Computed values

At the transition-state theory on ωB97M-V//r2SCAN+rVV10 level, the reaction [C2H3O2]* + HfCp(NMe2)3 → NMe2* + [C2H3O2]Hf(C5H5)(NMe2)2 (HfCp(NMe2)3 = (cyclopentadienyl)tris(dimethylamido)hafnium) at a full inhibitor layer of acetic acid (bound by AcOH + OH* → C2H3O2* + H2O; 3.4 per nm²), less one molecule per cell, on amorphous SiO2 with 4.1 OH per nm² (1.45 nm² cell, gas at 10 Pa) (remark: not checked against measurements; an unconfirmed saddle; one patch of a glass that a learned potential made; the slab has a lower form; with estimated vibrations) shows a decadic logarithm of the rate coefficient in s⁻¹ for reaction out of the adsorbed state at 250 °C of -0.9.